{"formula": "Si(111) covered by 1 ML H (one per top Si atom)", "case": "etch step (*Si)3SiF + HCl(g) → (*Si)2SiClF + *SiH (HCl breaking the Si-Si back bond), 1.15 nm² supercell", "xc": "transition-state theory on HSE06-D3(BJ)//r2SCAN+rVV10", "remark": "r2SCAN+rVV10 missed its lab check on barriers", "log10(rate/s⁻¹) per free site, from the gas at 1 Torr and 25 °C": -24.8, "log10(rate/s⁻¹) per free site, from the gas at 1 Torr and 250 °C": -12.9, "log10(rate/s⁻¹) per free site, from the gas at 1 Torr and 600 °C": -6.4, "log10 of the surface reaction rate constant in s⁻¹ at 25 °C, from the adsorbed state": -19.2, "log10 of the surface reaction rate constant in s⁻¹ at 250 °C, from the adsorbed state": -5.9}
{"formula": "α-cristobalite SiO₂(101) with single silanols (one OH per surface Si) at 4.9 per nm²", "case": "reaction O-HfCl3* + glycol → O-HfCl2(OCH2CH2OH)* + HCl (co-reactant's ligand exchange; following O-H* + HfCl4 → O-HfCl3* + HCl; the grafted Hf is bonded to one O and one OH of the surface), 1.63 nm² supercell", "xc": "transition-state theory on HSE06-D3(BJ)//r2SCAN+rVV10", "remark": "r2SCAN+rVV10 missed its lab check on barriers; a lower path may exist; the products lie above the transition state", "log10(rate/s⁻¹) per free site from the gas at 1 Torr, 400 °C": 4.5, "log10 of the surface reaction rate constant in s⁻¹, starting from the adsorbed state, at 100 °C": 3.2, "log10 of the surface reaction rate constant in s⁻¹, starting from the adsorbed state, at 200 °C": 5.1, "log10 of the surface reaction rate constant in s⁻¹, starting from the adsorbed state, at 300 °C": 6.4, "log10 of the surface reaction rate constant in s⁻¹, starting from the adsorbed state, at 400 °C": 7.3}